HfZr3Ir2Ga6 [R3m] by r²SCAN -> volume 16.6 Å³/atom
Y4CSe2 [Cmmm] by r²SCAN -> volume 24.9 Å³/atom
Li3Nb2VCo3Al3 [Cc] by r2SCAN+rVV10 -> volume 12.9 Å³/atom
PdNi3B2 [Fmm2] by PET-OMat-S (machine-learned potential) -> volume 9.6 Å³/atom
NbMo3Co4Si4 [Pm] by PET-OMat-S (machine-learned potential) -> volume 12.8 Å³/atom
MgGaAlSe2S2 [C2] by GGA-PBEsol -> volume 23.2 Å³/atom
LiCa2NTe [C2/m] by r²SCAN -> volume 20.4 Å³/atom
BaN3Cl [P21/m] by GGA-PBEsol -> volume 18.7 Å³/atom